DFT results

Sc2In2Al3N7 (R3m), -3% isotropic strain within the (0001) plane | DFT (PBEsol) | hole effective mass (harmonic mean over directions) 0.599 m_e | elastic strain energy 32.65 meV atom⁻¹ | average in-plane stress (tensile positive) -17.48 GPa
Cu3Cl2Br (Immm) | GFN1-xTB (tight binding) (remark: doubtful) | hole effective mass (harmonic mean over directions) 2.315 m_e
AgCu3O2 (Cmce), +1% isotropic strain within the (001) plane | r²SCAN+D3(BJ) | hole effective mass (harmonic mean over directions) 0.511 m_e
YGaAlN3 (P3m1), lattice parameters set to InGaAlN3 values | DFT (PBEsol) | hole effective mass (harmonic mean over directions) 0.942 m_e
beta-Si3N4 | DFT (PBEsol) | hole effective mass (harmonic mean over directions) 1.013 m_e
ferruccite (NaBF4) (Cmcm), +3.6% shear strain between [010] and [001] | DFT (PBEsol) (remark: doubtful) | hole effective mass (harmonic mean over directions) 6.915 m_e
Sr2SbCl (P3m1) | DFT (PBE) (remark: doubtful) | hole effective mass (harmonic mean over directions) 0.930 m_e
Cd3SSeTe (Imm2) | DFT (PBEsol) | hole effective mass (harmonic mean over directions) 0.145 m_e
GeSi3C4 (P3m1), +1.5% uniaxial strain along [0001], other dimensions held | GLLB-SC | hole effective mass (harmonic mean over directions) 0.662 m_e
ZrTi3O8 (P-4m2) | GFN1-xTB (tight binding) | hole effective mass (harmonic mean over directions) 3.804 m_e
SnSi3O8 (C2/m) | WC | hole effective mass (harmonic mean over directions) 1.306 m_e
hexagonal delafossite CuScO2, -3% isotropic strain within the (0001) plane | DFT (PBEsol) (remark: doubtful) | hole effective mass (harmonic mean over directions) 1.566 m_e | average in-plane stress (tensile positive) -7.601 GPa
SnPbBr4 (P2/m), +1.8% shear, axes [010] and [001] | rVV10 | hole effective mass (harmonic mean over directions) 0.869 m_e
Sc2GaN3 (P-3m1), +2.4% isotropic strain within the (0001) plane | rev-vdW-DF2 | hole effective mass (harmonic mean over directions) 0.624 m_e
BiGaO3 (P63/mmc) | DFT-LDA | hole effective mass (harmonic mean over directions) 1.221 m_e
Sc2Ge2Te5 (P-3m1), -1.2% uniaxial strain along [0001] | rev-vdW-DF2 | hole effective mass (harmonic mean over directions) 0.659 m_e | elastic strain energy 0.652 meV atom⁻¹ | uniaxial normal stress (compression negative) -0.593 GPa
H4ScNF4 (I4/mcm) | DFT-LDA (remark: doubtful) | hole effective mass (harmonic mean over directions) 1.562 m_e
W4SSe7 (P3m1) | PBE+D3(BJ) | hole effective mass (harmonic mean over directions) 0.965 m_e
In2GaAlS6 (Cm) | DFT (PBEsol) (remark: doubtful) | hole effective mass (harmonic mean over directions) 0.680 m_e
Li5PS4Cl2 (Amm2), +1.5% [010] uniaxial strain, lateral dimensions fixed | DFT-LDA (remark: doubtful) | hole effective mass (harmonic mean over directions) 1.320 m_e
molysite (FeCl3) (R-3) | DFT-LDA (remark: doubtful) | hole effective mass (harmonic mean over directions) 4.476 m_e
ScIn2AlO6 (Cm) | DFT-LDA (remark: doubtful) | hole effective mass (harmonic mean over directions) 3.224 m_e
CaVAsO6 (Cm), +1% biaxial strain in the (001) plane | r2SCAN meta-GGA (remark: doubtful) | hole effective mass (harmonic mean over directions) 7.393 m_e
Cs4BiSbCl12 (P-3m1) | DFT (PBE) (remark: doubtful: the gap is so narrow that the bands may be inverted) | hole effective mass (harmonic mean over directions) 3.103 m_e
In3GaO6 (R3) | revPBE (remark: doubtful) | hole effective mass (harmonic mean over directions) 1.696 m_e
layered LiNbO2 | r2SCAN meta-GGA | hole effective mass (harmonic mean over directions) 0.663 m_e
ZnCdSb2O7 (Imma) | DFT (PBEsol) | hole effective mass (harmonic mean over directions) 2.954 m_e
InGaO3 (R-3), +3.38% shear, axes [1-100] and [11-20] | DFT-LDA (remark: doubtful) | hole effective mass (harmonic mean over directions) 1.490 m_e
MgGeV2O8 (Amm2) | DFT (PBEsol) | hole effective mass (harmonic mean over directions) 1.643 m_e
anatase TiO2 | DFT (PBEsol) | hole effective mass (harmonic mean over directions) 1.403 m_e [expt.: hole mass 0.8 m_e (anatase, 298 K)]
orthorhombic tridymite (SiO2) (C2221) | DFT (PBEsol) (remark: doubtful) | hole effective mass (harmonic mean over directions) 2.422 m_e
sinoite (Si2N2O), +2% [001] uniaxial strain, lateral dimensions fixed | DFT (PBEsol) | hole effective mass (harmonic mean over directions) 2.185 m_e | elastic strain energy 4.417 meV atom⁻¹ | uniaxial normal stress (compression negative) 6.170 GPa